DFT results

According to r2SCAN+rVV10, cinnabar-type HgSe has an energy above the hull (EAH) of 0.0 meV per atom, an energy of cohesion of 1.98 eV per atom, a volumetric mass density of 8.89 g/cm3 and a ΔHf (incl. SOC) of -0.259 eV per atom. In the lab, HgSe (F-43m) shows a cohesive energy of 1.82 eV per atom (298 K) and a density of 8.25 g/cm³ (300 K). In the lab, HgSe (cubic, F-43m) shows a formation enthalpy of -0.306 eV/atom.